AlN(10-10), with one NH2 on each top Al and one H on each top N, surface N atom (bonded to 2 H and Al, and to Hf of the adsorbate; 0.1 Å above the adsorbate-free surface's top heavy atom) beside the adsorbed product of the step N-H* + HfCl4 → N-HfCl3* + HCl, coverage 1.08 per nm² / r²SCAN+rVV10 (remark: the product may have lower forms) / N-H bond distance: 1.02 Å / N-Al bond distance: 1.90 Å / surface–adsorbate N–Hf bond length: 2.33 Å
β-Si3N4(0001) with 6.0 NH2 and 6.0 NH per nm², surface N atom (bonded to 2 H and Si, and to Al of the adsorbate; donating an H bond to N; level with the adsorbate-free surface's top heavy atom; one of 2 alike) beside the adsorbed product of the step N-AlMe2* + NH3 → N-AlMe(NH2)* + CH4 (earlier: AlMe3 monomer binds at N-H and loses Me as CH4), coverage 0.67 per nm² / r²SCAN+rVV10 (remark: the product may have lower forms) / N-H bond distance: 1.02 Å / N-Si bond distance: 1.78 Å / surface–adsorbate N–Al bond length: 2.23 Å / H···acceptor distance of the hydrogen bond donated to N: 2.16 Å
amorphous SiO2 with 4.1 OH per nm², N atom (in a molecule with no bond to the surface; bonded to H and 2 C; accepting an H bond from O) of intact adsorbed HNMe2, coverage 0.69 per nm² / r²SCAN+rVV10 (remark: one small patch, and a learned potential made the glass; the surface is metastable, as it has a lower form; at best metastable, as a reacted form is lower) / N-H bond distance: 1.02 Å / N-C bond distance: 1.47 Å / d(H···A) of the H-bond accepted from O: 1.50 Å / height above the topmost non-hydrogen atom of the adsorbate-free surface: 0.5 Å
H-covered Ru(0001) (θ = 1 ML, fcc sites), N atom (bonded to H, and to 3 Ru of the surface) of intact adsorbed NH, surface coverage 0.99 nm⁻² / r²SCAN+rVV10 (remark: at best metastable, as a reacted form is lower; a bond of the surface opens) / N-H bond distance: 1.02 Å / adsorbate–surface N–Ru bond length: 2.00 Å / height above the topmost non-hydrogen atom of the adsorbate-free surface: 1.4 Å